Q: What does ωB97M-V//r2SCAN+rVV10 with a CCSD(T) cluster correction give for the etch step (*O)2Si(OH)2 + SF4(g) → (*O)2SiF(OH) + SF3(OH)(g) (SF4 replacing OH) on α-quartz SiO2(0001) with 9.7 geminal silanols per nm² (1.44 nm² cell) (remark: r2SCAN+rVV10 missed its lab check on barriers)?
A: The activation barrier (from the adsorbed state) is 1.03 eV, the transition-state energy (relative to the separated reactants) is 0.75 eV, the reverse barrier (from the adsorbed products) is 1.03 eV and the overall barrier (largest rise from any state to a later one, desorption included) is 1.10 eV.